DFT results

| formula | symmetry | case | method | nearest-neighbor Ni-Se distance (charge state +2) [angstrom] | nearest-neighbor Ni-Se distance (charge state +1) [angstrom] |
|---|---|---|---|---|---|
| wurtzite CdSe | No. 186 | Ni interstitial | r²SCAN+rVV10 | 2.40 | 2.32 |